Calculated properties

## lithium niobium fluoride (Li₂NbF₆) in P-31m, (10-10)-oriented surface, 12.8 Å film
r²SCAN+rVV10 results
work function: 2.81 eV

## Al₃B₂P₄As in Cm, (010)-oriented surface, 5.3 Å film
LDA results
work function: 5.36 eV

## Co-Ni-Al compound Co₂NiAl₃ in P3m1, (11-20)-oriented surface, 5.4 Å film
GGA-PBEsol results
work function: 4.34 eV

## Fe-Rh-Pd compound Fe₄RhPd₄ in I4/mmm, (100)-oriented surface, 7.9 Å film
GGA-PBEsol results
work function: 4.67 eV

## Sc4IrCu2Al in R-3m, (10-10) surface, 5.3 Å film
HISS results
work function: 3.40 eV

## Y₂NBi in P4/nmm, (100)-oriented surface, 11.3 Å film
r²SCAN results
work function: 3.26 eV

## cobalt dioxide in R-3m, 2D form, 1 layer
rVV10 results
work function: 7.81 eV

## SnHf₄C₂Se in P-6m2, (11-20)-oriented surface, 8.4 Å film
GGA-PBEsol results
work function: 3.72 eV

## yttrium monocarbide in C2/m, (010)-oriented surface, 7.0 Å film
HSE12s results
work function: 3.18 eV

## Pu-Rh compound PuRh₃ in Pm-3m, (111)-oriented surface, 11.4 Å film
HSE06 results
work function: 3.96 eV

## Pd-Au-Al compound PdAu₂Al₆ in Immm, (100)-oriented surface, 6.3 Å film
LDA results
work function: 4.80 eV

## TiPSe, (001)-oriented film, about 12 Å thick (on the ordered crystal's own axes)
SOGGA results
work function: 4.90 eV

## InNiSb in F-43m, (110) surface, 4.4 Å film
GGA-PBEsol results
remark: doubtful
work function: 4.38 eV

## Y2Ni6B in Fm-3m, (111) surface, 13.4 Å film
GGA-PBEsol results
work function: 3.89 eV

## Nb-W-Mo compound NbW₂Mo₈ in C2/m, (100)-oriented surface, 11.2 Å film
GGA-PBEsol results
work function: 4.09 eV

## zirconium nitride (Zr₃N₂) in Immm, (100)-oriented surface, 9.8 Å film
HSE06 results
work function: 3.00 eV

## indium cobalt nickel antimonide (In₂CoNiSb₂) in R3m, (11-20)-oriented surface, 6.5 Å film
HSE06 results
work function: 4.55 eV

## nickel zinc arsenide (NiZnAs) in P4/nmm, (001)-oriented surface, 5.5 Å film
LDA results
remark: doubtful
work function: 4.90 eV

## Y-Fe-Ga compound Y₂FeGa₆ in Fm-3m, (111)-oriented surface, 4.9 Å film
r²SCAN results
work function: 4.04 eV

## tungsten vanadium oxide (WVO₄) in Pmn2₁, (100)-oriented surface, 7.0 Å film
r²SCAN+rVV10 results
work function: 4.19 eV

## rutile MoO2 in P42/mnm, (101) surface, 10.4 Å film
HSE06 results
work function: 4.47 eV
experimental value: MoO2 (P21/c): work function 5.9 eV (photoemission spectroscopy)

## NpAsTe in P4/nmm, (100) surface, 6.1 Å film
GGA-PBEsol results
work function: 4.07 eV

## Mg-Sc-Zn compound Mg₂ScZn in I4/mmm, (100)-oriented surface, 4.5 Å film
SOGGA results
work function: 3.64 eV

## Mg-Hf-Au compound Mg₃HfAu₄ in P4/mmm, (110)-oriented surface, 6.9 Å film
GGA-PBEsol results
work function: 4.03 eV

## Ti7Cr6 in R-3m, (10-11) surface, 4.1 Å film
GGA-PBEsol results
work function: 3.74 eV

## V₃SiC in Cmcm, (110)-oriented surface, 11.5 Å film
r²SCAN+rVV10 results
work function: 3.86 eV

## PdGeBi in C2/m, (100)-oriented surface, 8.8 Å film
LDA results
work function: 4.46 eV

## Hf4VN4 in I4/m, (110) surface, 9.8 Å film
GGA-PBEsol results
work function: 2.96 eV

## Pd-Cu compound Pd₃Cu₂ in P4/mmm, (001)-oriented surface, 9.0 Å film
HSE06 results
work function: 5.09 eV

## Mg-Zr-Rh compound MgZrRh in Pnma, (100)-oriented surface, 11.1 Å film
r²SCAN results
work function: 3.70 eV

## Ca-Pd-Ni compound Ca₃PdNi in P2₁/m, (010)-oriented surface, 6.2 Å film
optB88-vdW results
work function: 1.85 eV

## In₂BSb₃ in I-4m2, (100)-oriented surface, 6.4 Å film
HSE06 results
remark: doubtful
work function: 4.62 eV